Computed values

## CoNi3Al4 intermetallic in #47, +2% biaxial strain in the (100) plane
PBEsol results
DOS near E_F (about ±0.2 eV): 0.474 states/eV per atom
mean in-plane normal stress in the tension-positive convention: 4.345 GPa

## In2S2Te in #160, -2.25% uniaxial strain along [0001]
rev-vdW-DF2 results
DOS near E_F (about ±0.2 eV): 0.279 states/eV per atom
strain energy E_s: 1.446 meV/atom
uniaxial stress (tension positive): -0.740 GPa

## titanium tin oxide Ti2SnO in #194
AM05 results
DOS near E_F (about ±0.2 eV): 0.621 states/eV per atom

## tantalum cobalt germanide TaCoGe2 in #129, on the lattice of HfCoGe2
r2SCAN results
DOS near E_F (about ±0.2 eV): 0.499 states/eV per atom
G_Hill: 83.17 GPa
VRH-averaged elastic modulus E: 205.4 GPa
C11: 226.9 GPa
C12: 85.37 GPa
C13: 82.66 GPa

## indium selenide In3Se4 in #166, at 3 GPa
r2SCAN results
DOS near E_F (about ±0.2 eV): 0.151 states/eV per atom

## TiMo3 intermetallic in #225, +1% biaxial strain in the (111) plane
r2SCAN+rVV10 results
DOS near E_F (about ±0.2 eV): 0.788 states/eV per atom
Fermi velocity averaged over the Fermi surface: 5.663 10⁵ m/s

## SrNa4CSe in #187
r2SCAN results
DOS near E_F (about ±0.2 eV): 0.187 states/eV per atom

## manganese zinc tin nitride Mn6ZnSnN2 in #123
MS1 results
DOS near E_F (about ±0.2 eV): 0.532 states/eV per atom
spin polarization P close to the Fermi level: -33.56 %
max. atomic spin moment m_s: 3.292 μB

## Rh8Au intermetallic in #139, -2% biaxial strain in the (001) plane
PBEsol results
DOS near E_F (about ±0.2 eV): 1.528 states/eV per atom
strain energy E_s: 15.30 meV/atom
mean in-plane normal stress in the tension-positive convention: -9.162 GPa

## Mn2Ru5Co intermetallic in #156
PBEsol results
DOS near E_F (about ±0.2 eV): 1.045 states/eV per atom
spin polarization P close to the Fermi level: 3.62 %
max. atomic spin moment m_s: 0.597 μB

## TiCrP in P-62m, +1.6% biaxial strain in the (0001) plane
HSEsol results
DOS near E_F (about ±0.2 eV): 0.300 states/eV per atom
strain energy E_s: 9.513 meV/atom
mean in-plane normal stress in the tension-positive convention: 7.683 GPa

## Zr8V intermetallic in #139
r2SCAN results
DOS near E_F (about ±0.2 eV): 1.515 states/eV per atom

## Ti4Mg2CN in #164, on the lattice of Mg2Zr4CN
LDA results
DOS near E_F (about ±0.2 eV): 0.936 states/eV per atom

## manganese palladium indium phosphide Mn2Pd4InP in #166
HSE06 results
DOS near E_F (about ±0.2 eV): 0.296 states/eV per atom
spin polarization P close to the Fermi level: -13.43 %
max. atomic spin moment m_s: 4.426 μB

## Co3AgAu3 intermetallic in #107
PBEsol results
DOS near E_F (about ±0.2 eV): 1.000 states/eV per atom
spin polarization P close to the Fermi level: -73.78 %
max. atomic spin moment m_s: 1.788 μB

## strontium copper oxide SrCu2O3 in #65
r2SCAN-L results
DOS near E_F (about ±0.2 eV): 0.323 states/eV per atom

## hafnium nickel sulfide HfNi4S4 in #121
r2SCAN+rVV10 results
DOS near E_F (about ±0.2 eV): 0.815 states/eV per atom

## Ti5Al2C3 in R-3m, +1% biaxial strain in the (11-20) plane
optB88-vdW results
DOS near E_F (about ±0.2 eV): 0.347 states/eV per atom

## CaAgSn2 intermetallic in #129
SOGGA results
DOS near E_F (about ±0.2 eV): 0.473 states/eV per atom

## GeSb2S4 in #166
r2SCAN+rVV10 results
DOS near E_F (about ±0.2 eV): 0.348 states/eV per atom
total-energy difference E − E_I-4m2: 90.08 meV/atom

## HfRh5 in Cmmm, -1% biaxial strain in the (001) plane
HSE12s results
DOS near E_F (about ±0.2 eV): 0.674 states/eV per atom
strain energy E_s: 3.806 meV/atom
mean in-plane normal stress in the tension-positive convention: -4.336 GPa

## Mg2Sc6O in Fm-3m, at 3 GPa
LDA results
DOS near E_F (about ±0.2 eV): 1.036 states/eV per atom

## PdF3 in R-3c, +3.6% biaxial strain in the (10-10) plane, other dimensions held
PBEsol results
DOS near E_F (about ±0.2 eV): 0.687 states/eV per atom
strain energy E_s: 7.670 meV/atom
mean in-plane normal stress in the tension-positive convention: 3.348 GPa

## cubic Laves phase Ni2Hf
LDA results
DOS near E_F (about ±0.2 eV): 0.671 states/eV per atom